Computed values

| formula | space group | case | theory | remark | result |
|---|---|---|---|---|---|
| amorphous mixed oxide of indium, gallium and zinc in the atomic proportions 3:1:2 | - | 12 O atoms (those within 4 Å of the defect) at an O vacancy (charge 0; the missing O was bonded to 3 In; nearest metals In at 1.8 Å, In at 1.8 Å, In at 2.1 Å, Ga at 3.6 Å and Zn at 3.7 Å) | r²SCAN | not checked against measurements; a learned potential made the glass | mean O 1s binding energy shift in the initial-state approximation, relative to the same atoms without the defect 0.02 eV |
| amorphous InGaZnO4 | - | O atom (bonded to 2 Ga and 1 Zn; 3.70 Å from the defect) at an O vacancy holding one H (charge +1; as H on metal; the missing O was bonded to 2 Ga and 2 Zn; nearest metals Zn at 1.7 Å, Ga at 1.7 Å, Ga at 2.3 Å, Zn at 2.6 Å and Zn at 3.6 Å) | HSE06 on r²SCAN geometries | such values missed their lab check; a learned potential made the glass | oxygen-17 quadrupolar coupling C_Q 4.79 MHz |
| clean platinum (111) surface | - | ordered monolayer of the thiol C12H26S (R-SH → RS* + ½ H2, R = dodecyl), 1-molecule cell, 3.75 molecules/nm² | BEEF-vdW on rev-vdW-DF2 geometries | this kind of calculation missed its lab check; such changes were mostly too negative | Φ$_{coated}$ − Φ$_{uncoated}$ -1.95 eV |
| aluminium | No. 225 | He interstitial at the (1/2)⟨110⟩ dislocation of 60° character, b = 1/2⟨110⟩, line direction ⟨110⟩, slip plane (111), defect spacing of 8.5 Å along the line | GGA-PBEsol | - | He nearest-neighbour distance in bulk 2.21 Å; net charge on the helium atom from Löwdin population analysis, in the bulk 0.14 e |
| amorphous SiO$_2$ with a methylated surface, used as a model of SiOCH, having 2.8 Si-CH$_3$ and 1.4 OH per square nanometer | - | GeCl4 adsorbed, supercell area of 1.45 nm² | ωB97M-V//r²SCAN+rVV10 | not checked against measurements; one patch of a glass that a learned potential made; the slab may have a lower form | E$_{ads}$ of the molecule (negative = bound) -0.52 eV |
| H-passivated Si(001)-(2×1) | - | reaction PH3(g) + H* → PH2* + H2(g) (exchange with a surface group; the two bonds swap partners) at a surface Si atom, surface supercell of 2.36 nm² | ωB97M-V//r²SCAN+rVV10 | not checked against measurements | surface reaction barrier from the adsorbed reactant, E$_{act}$ 2.60 eV; saddle-point energy relative to the separated reactants 2.31 eV; reverse barrier from the adsorbed products 2.57 eV; overall kinetic barrier for reaction and desorption (largest cumulative climb between any state and a later one) 2.60 eV |
| cubic boron monophosphide | - | Si at the B position (Si$_\text{B}$), q = +1, n$_{def}$ = 1 × 10²⁰ cm⁻³, no scattering by free carriers | r²SCAN + T-matrix and Boltzmann transport | this method missed its lab check on dopants that give free carriers | lattice thermal conductivity at 300 K with defect scattering from the mass difference only 357 W m-1 K-1; lattice thermal conductivity at 300 K with defect scattering from force-constant changes only 360 W m-1 K-1 |
| B-Nb2O5 | C2/c | interstitial Mg | DD-RSH-CAM | a lower state may be missing; this method missed its lab check on levels | PL band width W(300 K) for hole capture by the +1 state 0.71 eV |
| Si3N4 | - | recoiling Si atom, β-Si3N4 structure, bonded to 4 N, 182-atom cell at 0 K, kicked along [0.18 -0.36 0.18 -1], 49° from pointing at a bonded neighbour, on a line that passes 0.8 Å from the Si atom 4.1 Å ahead, one trajectory after a recoil of 67.5 eV | r²SCAN molecular dynamics | - | distance between the recoiling atom and its original site 36.44 fs into the recoil 3.73 Å; distance between the recoiling atom and its original site 55.31 fs into the recoil 3.93 Å; distance between the recoiling atom and its original site 82.74 fs into the recoil 3.95 Å; distance between the recoiling atom and its original site 122.69 fs into the recoil 3.98 Å; distance between the recoiling atom and its original site 184.51 fs into the recoil 4.03 Å; distance between the recoiling atom and its original site 277.1 fs into the recoil 4.46 Å |
| cation-codoped polar orthorhombic ZrO$_2$ containing Lu (3.12% of cation sites) and Ta (3.12% of cation sites) | - | stress-free boundary conditions, one quasirandom Zr$_{30}$LuTaO$_{64}$ simulation cell, whole-cell polarization switching that swaps polar and spacer layers | r²SCAN+rVV10 | this method missed its lab check; another path to the same state is lower; real films switch at far lower fields | intrinsic switching field from the maximum slope of the energy path, forward 15.5 MV/cm; intrinsic coercive field from the maximum slope of the switching path, backward 15.5 MV/cm |
| Cu | Fm-3m | Cl-H pair (Cl on Cu's site and interstitial H), 108-site supercell | PBEsol on rescaled r²SCAN geometries | not checked against measurements; only an order of magnitude, with no vibrational entropy | log₁₀ K$_{eq}$ for the pairing reaction X + Y ⇌ XY at 100 °C (dilute limit, concentrations normalized per host atom) 1.7; log₁₀ K$_{eq}$ for the pairing reaction X + Y ⇌ XY at 400 °C (dilute limit, concentrations normalized per host atom) 1.4 |
| In-Zn-O in the amorphous phase (In:Zn at. ratio 5:1) | - | metal with a share of the trapped electrons at an O vacancy (charge 0) | LAK ΔSCF on r²SCAN geometries | not checked against measurements; a learned potential made the glass; most sites may ionize in a larger cell; some sites aren't minima in HSE06; some sites include a lasting rearrangement of the glass | mean In 3d core-level binding-energy shift over 10 In sites (relative to the In mean in the defect-free film) -0.37 eV; In 3d CLS (min. of 10 In sites, site BE minus average In BE in the defect-free film) -0.74 eV; ΔBE(In 3d) relative to the In mean in the defect-free film (max of 10 In sites) 0.31 eV; 1-sigma scatter of the In 3d core-electron binding energy shift (ΔCEBE) across 10 sites where the atom concerned is indium 0.33 eV; site-averaged In 3d CLS in 3-fold oxygen coordination (3 sites, site BE minus mean In BE in the defect-free film) -0.33 eV; site-averaged In 3d CLS in 4-fold oxygen coordination (3 sites, site BE minus mean In BE in the defect-free film) -0.29 eV |
| gas-phase reaction NbF → Nb + F | - | - | a collision-limit estimate on ωB97M-V//PBE0-D3(BJ) | not checked against measurements; spin-orbit coupling is treated only roughly | upper-bound log10 k(p→∞) at 200 °C, with k in s⁻¹ -47.3; upper-bound log10 k(p→∞) at 300 °C, with k in s⁻¹ -36.4; upper-bound log10 k(p→∞) at 400 °C, with k in s⁻¹ -28.7 |
| CF$_4$ adsorbed on the clean TiN(100) surface | - | adsorbed as the whole molecule, 0.86 per square nanometre | r²SCAN+rVV10 | this method missed its lab check; the program warned about an electronic state | adsorption energy (negative if bound) -0.33 eV |
| Zr(NMe2)4 adsorbed on bare Si0.5Ge0.5(100), with buckled dimers (p(2×2)) | - | coverage 0.82 per nm², intact | r²SCAN+rVV10 | one random arrangement of the alloy | q$_{ads}$ (Bader, net) -0.37 e; vacuum level shift upon adsorption -1.35 eV |
| the reactant complex of the gas-phase reaction Ru(chd)(CO)2 + Si(OH)(NH2)3 → RuH(OSi(NH2)3)(chd)(CO)2 | - | singlet; second reactant: a molecular model of a silanol on nitride; surface modeled: silicon nitride; chd: 1,3-cyclohexadiene | r²SCAN-D4//ωB97X-D3(BJ) | not checked against measurements | H$_{rel}$ (298 K, separated reactants as zero) -108.6 kJ mol⁻¹ |
| amorphous mixed oxide of indium, gallium and zinc in the atomic proportions 2:1:1 | - | In atom (bonded to 6 O at 2.08 to 2.64 Å), quenched structure 4, no defects | HSE06 on r²SCAN geometries | such values missed their lab check, which had only other elements; a learned potential made the glass | QCC C_Q for In-115 -256 MHz |
| ferroelectric Pca21-phase HfO$_2$ with uncompensated V_O (1.56% of O sites) | - | Hf$_{32}$O$_{63}$ periodic cell, no epitaxial constraint, relaxed lattice | r²SCAN | not checked against measurements | ε$_r$^S (static, mean) 21.7; average ion-clamped dielectric constant ε$_∞$ 4.87; static dielectric constant for E ∥ a (long axis), clamped cell 19.3; static dielectric constant along b at fixed strain 23.7; κ along the polar axis c (static, fixed strain) 22.0 |
| tetragonal (P42/nmc) ZrO2 with Gd on 6.25% of the cation sites and Nb on 6.25% of the cation sites | - | stress-free, one quasi-random Zr28Gd2Nb2O64 cell | GGA-PBEsol | not checked against measurements | shortest cell edge in the pseudocubic setting 5.081 Å; middle pseudocubic lattice parameter 5.101 Å; largest pseudocubic lattice parameter 5.181 Å |
| gas-phase reaction NbH5 → NbH4 + H | - | - | a collision-limit estimate on ωB97M-V//PBE0-D3(BJ) | not checked against measurements | upper-bound log10 k(p→∞) at 200 °C, with k in s⁻¹ -9.4; upper-bound log10 k(p→∞) at 300 °C, with k in s⁻¹ -5.0; upper-bound log10 k(p→∞) at 400 °C, with k in s⁻¹ -1.9 |
| reaction Mo(CH2CHCH2)Cp(CO)2(g) + 3 CH3CH(CH3)OH(g) → Mo(s) + 3 CH3C(CH3)O(g) + 8/3 CH3CHCH2(g) + 2 CO(g) | - | - | ωB97M(2) with measured sublimation enthalpies | the same calculation in ωB97M-V missed its lab check | enthalpy of reaction at 298 K 1.81 eV |
| dissociation of adsorbed CH$_3$C(CH$_2$)OH into adsorbed CH$_3$C(CH)OH and H on Ru(0001) | - | - | r²SCAN+rVV10//rev-vdW-DF2 | not checked against measurements | energy of reaction with all species adsorbed separately -0.45 eV |
| wurtzite GaN | P63mc | P on N's site next to a vacancy of N, charge 0, spin 1/2, about Cs symmetry, nucleus: Ga with 4 N at 1.94 to 1.95 Å, 3.2 Å from the atom with the most spin, mean of 2 alike | PBEsol on HSE06 geometries | the isotropic part lacks core polarization | isotropic hyperfine parameter a(⁶⁹Ga) 55.3 MHz; Ga-69 dipolar hyperfine constant A$_{dip}$ (A∥ = A$_{iso}$ + 2A_dip) 2.17 MHz |
| intermediate in the aqueous cleavage of the Si-Si bond of Si(SiH3)2(OH)-SiH3 (a cluster model of silicon) by HF | - | 3 further explicit waters, etchant at 1 mol/L, associative path; at this point: adduct | ωB97M-V/SMD//B3LYP-D4 | - | Wiberg index of the scissile Si–Si bond to the leaving group 0.95; intrinsic atomic orbital (IAO) charge on the Si center 0.60 e; IAO atomic charge on the departing Si atom 0.36 e; Wiberg bond index (WBI) for the new Si-F bond 0.36 |
| t-zirconium oxide | - | W at the Zr position (W$_\text{Zr}$), under the most favourable growth conditions for the dopant, Δμ_W = 0 eV and Δμ_Zr = -4.86 eV relative to the elemental phases | r²SCAN with HSE06 band edges | not checked against measurements | E$_f$(q = -4, E$_F$ = E$_{VBM}$) 21.02 eV; defect formation energy E^f for a mid-gap Fermi level -0.45 eV |
| hafnium orthosilicate | No. 141 | Ga$_\text{i}$ migration, path: the lowest for long-range travel along one line, charge +3 | HSE | not checked against measurements | ΔP$_{min}$, lowest principal value of the transition-state elastic dipole tensor less the orientational average of the ground-state one (P > 0 for expansion) -0.1 eV; intermediate principal value of the saddle-point elastic dipole tensor relative to the orientation-averaged ground state (positive = expansive) 3.0 eV; largest principal value of the saddle-point elastic dipole tensor relative to the orientationally averaged ground-state dipole tensor (positive for lattice expansion) 3.4 eV |
| amorphous Al$_2$O$_3$ film surface with an areal OH density of 7.2/nm² | - | full inhibitor layer of methanethiol (bound by MeSH + OH* → CH3S* + H2O), 4.5 molecules per nm² in a 1.11 nm² surface cell | optB88-vdW//r²SCAN+rVV10 | r2SCAN+rVV10 missed its lab check on layers' densities and losses; one patch of a glass that a learned potential made; the full layer is unfavourable at 200 °C and 100 Pa; the slab has a lower form | average reaction energy per molecule 0.21 eV; reaction energy of re-inserting the least stable molecule into the layer 0.19 eV |
| gaseous BiEtCl2 | - | - | PBE0-D3(BJ) | - | permanent dipole moment 3.93 D; HOMO energy, E$_{HOMO}$ -7.46 eV; computed E$_{gap}$ (HOMO-LUMO) 5.56 eV; zero-point vibrational energy 175.8 kJ mol⁻¹; molar entropy under standard conditions of pressure, 298 K 388 J/(mol K); harmonic wavenumber of the strongest infrared band 318 1/cm |
| gaseous InS⁻ | - | singlet, anion of: indium monosulfide | ωB97X-D3(BJ) | - | q$_{Hirshfeld}$(In) -0.21 e; q$_{Hirshfeld}$(S) -0.79 e |
| clean monoclinic HfO$_2$(001) | - | ordered monolayer of the phosphonic acid C18H39O3P (R-PO(OH)2 → RPO3H* + H*, R = octadecyl, H* on a surface anion) | optB88-vdW on rev-vdW-DF2 geometries | not checked against measurements; a small difference, which magnifies errors; at one density or more, protons moved, so the layer isn't quite the equation's product; at one density or more, includes a rearrangement of the surface | incremental reaction energy per added molecule (2.53 → 3.79 nm⁻², negative if exothermic) -5.3 eV |
| breakdown of Al(C$_2$H$_5$)Br$_2$ already adsorbed on Al/Sc-terminated Al$_3$Sc(111) into AlBr$_2$* and C$_2$H$_5$* | - | - | RPBE//rev-vdW-DF2 | - | activation energy (E$_a$) relative to the adsorbed reactant state 1.03 eV; apparent activation energy relative to the gas-phase reactant 0.12 eV |
| 4H-carborundum | - | B–C defect pair (B$_\text{Si}$–C$_\text{Si}$), 4H polytype, charge +1, C1 symmetry, local vibrational mode: the 3rd highest of 5 found about its light atoms, mostly of atoms other than the defect's C and B, in a phonon gap | r²SCAN | its lab check passed, but had no case like this; the structure may be metastable in r2SCAN; the structure changed as it relaxed; further local modes may be missing | wave number within the harmonic approximation 683 1/cm; harmonic frequency with one ¹²C atom 1.85 Å from the defect's C replaced by ¹³C 669 1/cm |